Formula; Space group; System; experimental value; Functional; Result
fcc copper; -; -; shear modulus = 46 GPa (298 K, annealed), Young's modulus = 130 GPa (fcc), C11 = 168 GPa (fcc, single crystal), C12 = 121 GPa (fcc, single crystal, 298 K), C44 = 75.5 GPa (fcc, single crystal, 298 K), Poisson's ratio = 0.35 (fcc); GFN1-xTB (tight binding); "Hill shear modulus 17.60 GPa; polycrystalline Young's modulus (Hill) 48.85 GPa; C11 86.33 GPa; C12 65.29 GPa; C44 24.85 GPa; ν_VRH 0.387"
Mg6Zn2GaN; P4/mmm, no. 123; -; -; PET-OMat-S (machine-learned potential); "Hill shear modulus 15.60 GPa; polycrystalline Young's modulus (Hill) 41.52 GPa; C11 89.63 GPa; C12 12.17 GPa; C13 15.69 GPa; C33 103.6 GPa"
PtCuIn; F-43m, no. 216; -; -; MACE-MPA-0 (machine-learned potential); "Hill shear modulus 9.54 GPa; polycrystalline Young's modulus (Hill) 27.78 GPa; C11 111.2 GPa; C12 100.8 GPa; C44 14.25 GPa; ν_VRH 0.456"
Al; Fm-3m; -; shear modulus = 25 GPa (fcc, 298 K), Young's modulus = 70 GPa (fcc), Poisson's ratio = 0.355 (298 K), longitudinal speed of sound = 6.35 km/s (commercial purity 1100-O), transverse speed of sound = 3111 m/s (293 K); EAM (force field); "Hill shear modulus 32.24 GPa; polycrystalline Young's modulus (Hill) 85.38 GPa; relative energy vs. the P63/mmc polymorph -11.93 meV/atom; ν_VRH 0.324; longitudinal wave speed cL in a polycrystal 6.734 km/s; speed of sound (shear waves, polycrystal) 3.434 km/s"
SrCdO2; R-3m, no. 166; same cell size and shape as SrCaO2; -; GGA-PBE; "Hill shear modulus 19.22 GPa; polycrystalline Young's modulus (Hill) 53.67 GPa; C11 141.6 GPa; C12 76.18 GPa; C13 46.79 GPa"
Cs4SnS4; P-43m, no. 215; -; -; PET-MAD-S 1.6 (machine-learned potential); "Hill shear modulus 8.95 GPa; polycrystalline Young's modulus (Hill) 22.38 GPa; C11 28.94 GPa; C12 7.97 GPa; C44 8.05 GPa; ν_VRH 0.251"
SnGe2SiO8; P2, no. 3; -; -; GGA-PBE; "Hill shear modulus 111.3 GPa; polycrystalline Young's modulus (Hill) 284.8 GPa; ν_VRH 0.279; longitudinal wave speed cL in a polycrystal 7.820 km/s; speed of sound (shear waves, polycrystal) 4.331 km/s"
MgZnO2; P-6m2; -; -; GGA-PBE; "Hill shear modulus 50.40 GPa; polycrystalline Young's modulus (Hill) 134.9 GPa; C11 181.0 GPa; C12 133.5 GPa; C13 95.71 GPa"